First-principles data

With r²SCAN, we obtain for KWOsO6 (P312) a hole mass (harmonic mean over directions) of 1.545 m_e and a median energy of the optical transitions of 5.977 eV.